First-principles data

tetragonal Ni5Mn2Sb [I4/mmm] / r2SCAN+rVV10 (remark: doubtful: it includes the strain energy of another functional's geometry) / energy of formation -0.20 eV/atom
trigonal ZnHgSeTe [P3m1] / SevenNet-l3i5 (machine-learned potential) / energy of formation -0.36 eV/atom
tetragonal ZrAuAg [I4mm] / MACE-MPA-0 (machine-learned potential) / energy of formation -0.34 eV/atom
tetragonal Ti2Ru2Co2ZnAl [P-4m2] / DFT (PBEsol) / energy of formation -0.53 eV/atom